formula & symmetry & system & theory & remark & result \\
\hline
freestanding (-101)-oriented monoclinic Hf$_{0.5}$Zr$_{0.5}$O$_2$ (P21/c) thin film with a thickness of 8 cation layers & - & alternating planes of hafnium and zirconium, uptake of 1 NH$_3$ per 35 Å² cell on each face & LDA on r²SCAN+rVV10 geometries & not checked against measurements & surface energy (mean of both faces, relative to the crystal and free NH3 at 0 K) 0.90 J/m²; energy relative to the bulk monoclinic (P21/c) phase and free NH3 at 0 K 246.1 meV per cation; energy change from the bare film (per NH3 taken up, negative if favorable) -1.482 eV \\
(100) slab in vacuum with 6 cation layers cleaved from bulk α-PbO$_2$-type TiO$_2$ (space group Pbcn) & - & planes indexed using lattice constants 4.5, 5.5, 4.9 Å, after adsorption of 3 H$_2$O on each face of the 27 Å² cell & PBEsol on r²SCAN+rVV10 geometries & the same calculation in r2SCAN+rVV10 missed its lab check & surface energy (mean of both faces, relative to the crystal and free H2O at 0 K) -0.49 J/m²; energy change from the bare film (per H2O taken up, negative if favorable) -1.001 eV \\
Pbcn HfO$_2$ (111) slab in vacuum (8 cation layers) & - & bare slab, Miller indices for a 4.9 × 5.7 × 5.2 Å cell & r²SCAN+rVV10 & not checked against measurements; it may have no barrier to the lower form; only metastable & surface energy (mean of both faces) 1.71 J/m²; energy relative to the bulk monoclinic (P21/c) phase 440.8 meV per cation; energy above the lowest structure found for this film 84 meV per cation; magnitude of the difference between its faces' vacuum levels 0.00 eV \\
cubic Rh & Fm-3m, #225 & (11 9 -1) free surface, off-cut from (110), not reconstructed & r²SCAN+rVV10 on rescaled PBEsol geometries & not checked against measurements; run without spin, though a magnetic state lies lower & surface energy 3.08 J/m² \\